We ran r²SCAN on YIn2SbTe6 (space group Pm, monoclinic) (remark: doubtful: it includes the strain energy of another functional's geometry) and found that its energy of formation is -0.6 eV per atom.